DFT results

Compound & Space group & Theory & E$_{form}$ [eV per atom] \\
\hline
C2 Cd1 O6 Tl2 & No. 166 & r²SCAN+rVV10 & -1.35 \\